First-principles data

* CrFeIr4Ge2 (space group R-3m): PW91 (remark: doubtful: it includes the strain energy of another functional's geometry) E_form 0.0 eV/atom